Computed values

MgO (Fm-3m), Li on Mg's site, charge 0, spin 1/2, about C4v symmetry, nucleus: Li with 6 O at 1.97 to 2.30 Å, part of the defect, 2.3 Å from the atom with the most spin
functional: HSE06
remark: HSE06, which gave the structure, may spread the hole too far
isotropic hyperfine constant a(⁷Li): -5.88 MHz
axial component b of the ⁷Li hyperfine tensor (A∥ = A_iso + 2b): 1.86 MHz
CQ(⁷Li): -0.03 MHz
N↑ − N↓ in the atom's Voronoi cell: -0.002 electrons
site-projected net spin of s character (PAW sphere): -0.001 electrons
Np↑ − Np↓ in the atom's PAW sphere: -0.001 electrons